HSE06 with spin–orbit coupling run on InP/In0.875Ga0.125As0.625P0.375 heterojunction on InP(001) finished: electron barrier from the first layer into the second = -0.296 eV, hole barrier from the first layer into the second = -0.359 eV, computed first layer's gap = 1.384 eV, computed second layer's gap = 0.729 eV
HSE06 with spin–orbit coupling run on In0.1875Al0.8125P/AlAs0.3125P0.6875 on GaP(110) finished: electron barrier from the first layer into the second = -0.045 eV, hole barrier from the first layer into the second = -0.055 eV, computed first layer's gap = 1.975 eV, computed second layer's gap = 1.875 eV